rev-vdW-DF2//r2SCAN+rVV10 gives the reaction [C5H9O2]* + HfCp(NMe2)3 → NMe2* + [C5H9O2]Hf(C5H5)(NMe2)2 (HfCp(NMe2)3 = (cyclopentadienyl)tris(dimethylamido)hafnium) at a full inhibitor layer of pivalic acid (bound by tBuCOOH + OH* → C5H9O2* + H2O; 2.8 per nm²), less one molecule per cell, on amorphous SiO2 with 4.1 OH per nm² (1.45 nm² cell) (remark: not checked against measurements; from a constrained structure, not a true saddle; one patch of a glass that a learned potential made; the slab has a lower form) a TS energy relative to separated reactants of 1.03 eV and an activation energy Ea referenced to the adsorbed state of 1.95 eV.